Computed values

Compound, Space group, Theory, Result
RhCuAl2, "P4/mmm, no. 123", DFT-LDA, stiffness matrix element C13 151.9 GPa; stiffness matrix element C33 218.0 GPa; stiffness matrix element C44 112.1 GPa; Voigt-Reuss-Hill Poisson ratio ν_VRH 0.314; polycrystalline longitudinal elastic wave velocity vl 6.204 km/s; polycrystalline transverse sound velocity 3.229 km/s
KN3, "R-3m, no. 166", DFT (PBEsol), stiffness matrix element C13 16.31 GPa; stiffness matrix element C33 50.76 GPa; stiffness matrix element C44 2.87 GPa; Voigt-Reuss-Hill Poisson ratio ν_VRH 0.381; polycrystalline longitudinal elastic wave velocity vl 3.826 km/s; polycrystalline transverse sound velocity 1.677 km/s
TiNbCN, "P4/mmm, no. 123", DFT (PBEsol), "stiffness matrix element C13 126.5 GPa; stiffness matrix element C33 681.9 GPa; stiffness matrix element C44 168.9 GPa; intraband plasma frequency ωp (isotropic average) 7.409 eV; ħω_p,ab 7.359 eV; unscreened plasma frequency along c 7.509 eV"
ordered Ga0.5Al0.5N, "P3m1, no. 156", DFT (PBEsol), stiffness matrix element C13 98.34 GPa; stiffness matrix element C33 381.1 GPa; stiffness matrix element C44 96.97 GPa; Voigt-Reuss-Hill Poisson ratio ν_VRH 0.260; empirically estimated Vickers hardness 16.93 GPa; polycrystalline longitudinal elastic wave velocity vl 8.545 km/s